{"formula": "clean Cu(100) single-crystal surface", "case": "ordered monolayer of the sulfonic acid C18H38O3S (R-SO3H → RSO3* + ½ H2, R = octadecyl), 2-molecule cell, 5.26 molecules/nm²", "xc": "optB88-vdW on rev-vdW-DF2 geometries", "remark": "not checked against measurements; noisy by about 0.05 eV", "work function of the uncoated surface [eV]": 4.83}